BaMn₂SbAs (#107) by HSE (remark: not the ground state; doubtful: it relaxed to a cell whose proportions differ from the given one's by over 8%) → transverse speed of sound in a polycrystal 1.843 km/s, elastic Debye temperature 203.3 K
intermetallic ZrAl₂Mn₃ (#123) by rev-vdW-DF2+SOC (remark: doubtful: the result may owe much to the strain of another method's geometry) → magnetic moment 1.27 μB per atom
lithium sodium iodide LiNa₃I₄ (#121) by r2SCAN+rVV10 → formation energy -1.56 eV per atom
intermetallic BaAu₂Sn₂ (#139) by SCAN → theoretical band gap 0.00 eV